Simulation summary

orthorhombic PtCo2GeSi2 (space group Amm2) by DFT-HSE06 -> calculated band gap 0.0 eV
VTiNbS6 (space group R3) by r2SCAN+D3(BJ) -> calculated band gap 0.0 eV
tetragonal USbBi (space group P4/nmm) by r2SCAN+SOC -> calculated band gap 0.0 eV
orthorhombic Mn3Co4Al (space group Cmmm), ε_biax = +0.75% in the (001) plane by DFT-r2SCAN -> calculated band gap 0.0 eV
RhCu3Al6 (space group P3m1) by DFT-PBEsol -> calculated band gap 0.0 eV
rhombohedral Al2PAs (space group R3m), ε_biax = -1.6% in the (10-10) plane by evGW0@r2SCAN -> calculated band gap 2.1 eV
cubic In7Te (space group Fm-3m), under uniaxial strain of +1.6% in the [111] direction by OFR2 -> calculated band gap 0.0 eV
tetragonal LaCrO4 (lanthanum chromate(V)) (space group I41/a), constrained to the LaMoO4 lattice by PBEsol+DMFT -> calculated band gap 0.0 eV